Calculated properties

Crystal	Symmetry	Case	Method	Remark	Result
CuNiSb2	P-3m1	-	DFT (r2SCAN)	-	mean density of states in a window of roughly ±0.2 eV centred on E_F 0.346 states/eV per atom; mean Fermi velocity ⟨v_F⟩ 7.856 10⁵ m/s; ħω_p (directional average) 6.211 eV; in-plane Drude plasma frequency 6.670 eV; Drude plasma frequency for light polarized along c 5.170 eV; ρ_0λ averaged over transport directions 11.78 10⁻¹⁶ Ω m²
hexagonal GaHf₂P	P6₃/mmc	-	DFT (r2SCAN)	-	mean density of states in a window of roughly ±0.2 eV centred on E_F 0.357 states/eV per atom
rhombohedral AsPTa₂	R3m	-	DFT (PBEsol)	-	mean density of states in a window of roughly ±0.2 eV centred on E_F 0.585 states/eV per atom; mean Fermi velocity ⟨v_F⟩ 4.323 10⁵ m/s; modulus of rigidity (Hill average) 73.45 GPa; VRH Young's modulus 195.2 GPa; elastic stiffness constant C11 260.0 GPa; elastic stiffness constant C12 113.8 GPa
trigonal In₄PSb₃	P3m1	constrained to the In₄AsSb₃ lattice	hybrid DFT (HSE06)	-	mean density of states in a window of roughly ±0.2 eV centred on E_F 0.027 states/eV per atom
tetragonal GeSiTa₂Ti₂	P4mm	shear strain of +0.75% between the [110] and [001] directions	hybrid DFT (HSE06)	-	mean density of states in a window of roughly ±0.2 eV centred on E_F 0.410 states/eV per atom; E_strained − E_unstrained 0.032 meV per atom; shear stress σ_s 0.317 GPa
CaRhAg	Imma	-	DFT (PBEsol)	-	mean density of states in a window of roughly ±0.2 eV centred on E_F 0.732 states/eV per atom; modulus of rigidity (Hill average) 42.05 GPa; VRH Young's modulus 110.9 GPa; ħω_p (directional average) 3.793 eV; ρ_0λ averaged over transport directions 13.88 10⁻¹⁶ Ω m²; ν_VRH 0.319
orthorhombic AgSbSn	Amm2	-	OFR2	-	mean density of states in a window of roughly ±0.2 eV centred on E_F 0.379 states/eV per atom; mean Fermi velocity ⟨v_F⟩ 9.587 10⁵ m/s
monoclinic Nb₂Se₃	P2₁/m	constrained to the Sb₂Se₃ lattice	DFT (LDA)	-	mean density of states in a window of roughly ±0.2 eV centred on E_F 0.749 states/eV per atom
cubic MnNiTaTi	F4̄3m	-	hybrid DFT (HSE06)	doubtful: a missing or small moment may come from starting with too little spin, or none	mean density of states in a window of roughly ±0.2 eV centred on E_F 0.851 states/eV per atom; mean Fermi velocity ⟨v_F⟩ 3.457 10⁵ m/s; modulus of rigidity (Hill average) 71.26 GPa; VRH Young's modulus 192.5 GPa; elastic stiffness constant C11 289.9 GPa; elastic stiffness constant C12 177.3 GPa
D019 WCo3	P63/mmc	-3% uniaxial strain along [0001], other dimensions held	hybrid DFT (HSE06)	-	mean density of states in a window of roughly ±0.2 eV centred on E_F 0.251 states/eV per atom; spin polarization ratio near the Fermi energy -7.55 %; maximum local spin moment 1.111 μ_B
tetragonal AgAl₄Si	P4/mmm	-	DFT (r2SCAN)	doubtful	mean density of states in a window of roughly ±0.2 eV centred on E_F 0.321 states/eV per atom
trigonal Hf₂O	P3̄m1	constrained to the Ti₂O lattice	revTPSS	-	mean density of states in a window of roughly ±0.2 eV centred on E_F 0.217 states/eV per atom; mean Fermi velocity ⟨v_F⟩ 6.573 10⁵ m/s
Ta4W	R-3m	-	DFT (PBEsol)	-	mean density of states in a window of roughly ±0.2 eV centred on E_F 1.038 states/eV per atom
NbS2	R-3m	-1% biaxial strain in the (0001) plane	HSE06+D3(BJ)	-	mean density of states in a window of roughly ±0.2 eV centred on E_F 0.423 states/eV per atom; mean Fermi velocity ⟨v_F⟩ 6.000 10⁵ m/s; E_strained − E_unstrained 2.547 meV per atom; ⟨σ_∥⟩ (tension positive) -2.278 GPa
tetragonal AuPd₃	I4/mmm	under biaxial strain of -2.25% in the (100) plane	r2SCAN+D3(BJ)	-	mean density of states in a window of roughly ±0.2 eV centred on E_F 1.389 states/eV per atom; mean Fermi velocity ⟨v_F⟩ 2.552 10⁵ m/s; E_strained − E_unstrained 5.195 meV per atom; ⟨σ_∥⟩ (tension positive) -2.774 GPa
L12 Pd₃Ti	-	-	OFR2	doubtful: the average over energy may be far from the value at the Fermi level itself, and can even change the other way	mean density of states in a window of roughly ±0.2 eV centred on E_F 0.491 states/eV per atom; mean Fermi velocity ⟨v_F⟩ 2.235 10⁵ m/s
A15 GaNb₃	-	-	DFT (r2SCAN)	-	mean density of states in a window of roughly ±0.2 eV centred on E_F 1.437 states/eV per atom
orthorhombic FSe₂Ta	Imma	-	mBEEF	-	mean density of states in a window of roughly ±0.2 eV centred on E_F 0.188 states/eV per atom
tetragonal AlFe₂Ge	P4/mmm	-	DFT (r2SCAN)	-	mean density of states in a window of roughly ±0.2 eV centred on E_F 0.698 states/eV per atom; mean Fermi velocity ⟨v_F⟩ 3.327 10⁵ m/s; spin polarization ratio near the Fermi energy -46.17 %; maximum local spin moment 0.174 μ_B
tetragonal NbPt₄	I4/m	-	MS1	-	mean density of states in a window of roughly ±0.2 eV centred on E_F 1.021 states/eV per atom
cubic RuZn₆	Fm3̄m	-	vdW-DF-cx	-	mean density of states in a window of roughly ±0.2 eV centred on E_F 0.387 states/eV per atom
orthorhombic Ge₂Pt	Pnnm	ε_[001] = +3.6%, uniaxial	DFT (PBEsol)	-	mean density of states in a window of roughly ±0.2 eV centred on E_F 0.410 states/eV per atom; E_strained − E_unstrained 5.952 meV per atom; uniaxial stress (tension positive) 2.390 GPa
tetragonal Ca₂Rh	I4/mmm	-	DFT (LDA)	-	mean density of states in a window of roughly ±0.2 eV centred on E_F 0.564 states/eV per atom; mean Fermi velocity ⟨v_F⟩ 5.343 10⁵ m/s
tetragonal Ga₂LaPdZn	I4̄m2	-	DFT (LDA)	-	mean density of states in a window of roughly ±0.2 eV centred on E_F 0.683 states/eV per atom